DFT results

Task: estimate the DFT-r2SCAN result for Sr5Pd2Ga (I4/mcm).
Answer: Sr 4d projected DOS at the Fermi level (states/eV per Sr atom) 0.28, Pd 4d projected DOS at the Fermi level (states/eV per Pd atom) 0.046, Ga 4s projected DOS at the Fermi level (states/eV per Ga atom) 0.034 and Ga 4p projected DOS at the Fermi level (states/eV per Ga atom) 0.40

Q: What does DFT-r2SCAN give for In5Ir2Ti4 (P2/m)?
A: The Ti 3d projected DOS at the Fermi level (states/eV per Ti atom) is 0.70, the Ir 5d projected DOS at the Fermi level (states/eV per Ir atom) is 0.15, the In 5s projected DOS at the Fermi level (states/eV per In atom) is 0.014 and the In 5p projected DOS at the Fermi level (states/eV per In atom) is 0.11.

Q: What does DFT-r2SCAN give for Zn4ScLa (P6/mmm)?
A: The La 5d projected DOS at the Fermi level (states/eV per La atom) is 1.67, the La 4f projected DOS at the Fermi level (states/eV per La atom) is 0.087, the Sc 3d projected DOS at the Fermi level (states/eV per Sc atom) is 0.83 and the Zn 3d projected DOS at the Fermi level (states/eV per Zn atom) is 0.012.

Task: estimate the DFT-r2SCAN result for NbCuZnGa (Pmmm).
Answer: Nb 4d projected DOS at the Fermi level (states/eV per Nb atom) 1.06, Cu 3d projected DOS at the Fermi level (states/eV per Cu atom) 0.14, Zn 3d projected DOS at the Fermi level (states/eV per Zn atom) 0.015, Ga 4s projected DOS at the Fermi level (states/eV per Ga atom) 0.002 and Ga 4p projected DOS at the Fermi level (states/eV per Ga atom) 0.11